According to PBEsol on HSE06 geometries, Au$_\text{Si}$ in beta-SiC (3C polytype, charge +2, spin 1/2, about C3v symmetry, nucleus: C with 4 Si at 1.88 to 1.89 Å, 6.38 Å from the atom with the most spin, mean of 3 alike) has an isotropic ¹³C hyperfine coupling constant of 8.08 MHz, a dipolar part of the ¹³C hyperfine interaction, (A∥ − A$_{iso}$)/2 of 1.96 MHz and a net unpaired spin inside the atomic Voronoi polyhedron of 0.018 electrons.